Calculated properties

We ran DFT-r2SCAN on monoclinic Al₄Zn₂La₃ (space group No. 12) and found that its density of states at the Fermi energy is 0.58 per eV per atom.
When tetragonal MoNb₅Ta₄ (space group No. 123) is calculated with DFT-r2SCAN, the imaginary part of the interband dielectric function at 0.5 eV is 41, the imaginary part of the interband dielectric function at 0.75 eV is 16, the imaginary part of the interband dielectric function at 1 eV is 11, the imaginary part of the interband dielectric function at 1.25 eV is 10, the imaginary part of the interband dielectric function at 1.5 eV is 12 and the imaginary part of the interband dielectric function at 2 eV is 16.
We ran r2SCAN+rVV10 shifted to the HSE06 gap on RaSn3Br8 (space group R-3m) and found that its refractive index n (λ → ∞) is 2.17, its clamped-ion dielectric permittivity ε(∞) is 4.70, its index of refraction at 589 nm is 2.29, its long-wavelength birefringence is 0.129, its birefringence (λ = 589 nm) is 0.141 and its V_d is 12.
We ran DFT-r2SCAN on CrRh5Zn2 (space group I4/mmm) and found that its main component V_zz of the EFG tensor at Cr is -2.02 ×10²¹ V/m², its (V_xx − V_yy)/V_zz at the Cr site is 0.00, its Cr NQCC (absolute value) is 7.33 MHz, its max. NQR freq. (Cr) is 3.66 MHz, its main component V_zz of the EFG tensor at Zn is -1.40 ×10²¹ V/m² and its (V_xx − V_yy)/V_zz at the Zn site is 0.00.